DFT results

Ag₂AlGaTe₄ in No. 82 / MS2 (remark: doubtful: it includes the strain energy of another functional's geometry) / formation energy from the elements -0.3 eV atom⁻¹
Li2YSbS4 in I-4m2 / PBEsol / V/N 20 Å3/atom
Pt₂Sn in No. 194 / r2SCAN / ρ 16.50 g/cm^3 / mean nearest-neighbour (NN) spacing 2.703 angstrom / cell length a 4.557 angstrom / unit cell dimension c 5.694 angstrom / mean distance d_avg of the 11 nearest atoms from the Sn site 2.867 angstrom
Cd₃Zn₄Te₇ in No. 8 / PBEsol (remark: without LO-TO splitting) / highest-frequency Γ mode without LO–TO splitting 186 cm^-1